Simulation summary

r2SCAN+rVV10 predicts that the band of the bend of OH bonded to Hf and Si (mixed with the Si-O stretch of OH bonded to Si; one mode per cell) at the reacting site before the step O-H* + O-Hf(OMe)3* → (O)2Hf(OMe)2* + MeOH (earlier: Hf(OMe)4 monomer binds at O-H and loses OMe as MeOH) on amorphous SiO2 surface model (OH coverage = 4.1 nm⁻²) (1.5 nm² cell) (remark: not checked against measurements; one small patch, and a learned potential made the glass) has an IIR per cell (E ⊥ surface) of 31 km/mol.
rev-vdW-DF2 gives the band of the symmetric Si-O stretch of O bonded to C and Si (mixed with the skeletal bend at Si bonded to C and three O; the higher in wavenumber of 2 such; one mode per cell) at the reacting site after the step O-H* + SiPh(OMe)3 → O-SiPh(OMe)2* + MeOH on hydroxylated α-Al2O3(0001), with 15.3 bridging OH per nm² (1.4 nm² cell) (remark: not checked against measurements; the product may have lower forms) an IIR per cell (E ⊥ surface) of 4.6 km/mol.
r2SCAN+rVV10 predicts that the band of the bend of SiH bonded to Ge and two Si (mixed with the wag of PH2 bonded to Ge; 3 modes per cell) at the reacting site after the step PH3(g) → PH2* + H* (at two bonded surface atoms (bare Ge and bare Ge)) on H-terminated Si(110) (apart from the reaction site) (1.3 nm² cell) (remark: not checked against measurements; the product may have lower forms) has an IIR per cell (E ⊥ surface) of 4.8 km/mol.
r2SCAN+rVV10 gives the band of the antisymmetric N-H stretch of weakly hydrogen-bonded NH2 bonded to Si (4 modes per cell) at the reacting site before the step N-H* + HfCl4 → N-HfCl3* + HCl on β-Si3N4(0001) with 6.0 NH2/nm² and 6.0 NH/nm² (1.5 nm² cell) (remark: not checked against measurements) an IIR per cell (E ⊥ surface) of 15 km/mol.
r2SCAN+rVV10 gives the band of the wag of CH2 bonded to C and three Ru (mixed with the twist of CH2 bonded to C and three Ru; antisymmetric deformation of CH3 bonded to C; one mode per cell) at the reacting site before the step Et* + H* → C2H6 (earlier: C2H6 dissociates at a bond to H) on uncovered (0001) face of ruthenium (1.0 nm² cell) (remark: not checked against measurements) an IIR per cell (E ⊥ surface) of 1.9 km/mol.